DFT results

| Formula | Space group | Theory | Result |
|---|---|---|---|
| Cs₂LiCeCl₆ elpasolite | - | r²SCAN+U | magnetic moment per atom 0.10 μB/atom |
| Lu₆Co₂Ga | Immm, no. 71 | r²SCAN | n(Ga 4s) per atom summed over filled states 1.1; occupied Ga 4s band center relative to the Fermi level -6.34 eV; n(Ga 4p) per atom summed over filled states 2.6; occupied Ga 4p band center relative to the Fermi level -1.92 eV |
| Sc3MnZn2 | P4/mmm | r²SCAN | n(Sc 3d) per atom summed over filled states 2.1; occupied Sc 3d band center relative to the Fermi level -1.48 eV; n(Mn 3d) per atom summed over filled states 5.6; occupied Mn 3d band center relative to the Fermi level -3.01 eV; n(Zn 3d) per atom summed over filled states 9.9; occupied Zn 3d band center relative to the Fermi level -7.20 eV |
| Sr₃Au₄Ga₂ | C2/m, no. 12 | r²SCAN | unscreened free-electron (Drude) plasma energy 3.35 eV; lowest of the three principal unscreened plasma energies 2.55 eV; lowest volume plasmon energy E_p 8.65 eV; plasmonic quality factor −ε_1/ε_2 at 633 nm 0.43; opaque-surface solar absorptance α_sol 39 %; visible light transmission (VLT) through a 10 nm film 36 % |